Calculated properties

| Crystal | Space group | System | Method | Remark | Equilibrium activation energy of diffusion by Si vacancies, from its most stable site (Ni-rich) [eV] | Equilibrium activation energy of diffusion by Si vacancies, from its most stable site (Si-rich) [eV] |
|---|---|---|---|---|---|---|
| nickel disilicide (NiSi2) | Fm-3m, no. 225 | solute K atoms, rich limits set by the pure elements or spontaneous vacancies, ignoring other compounds | DFT (r2SCAN) | this method missed its lab check | 0.47 | 0.64 |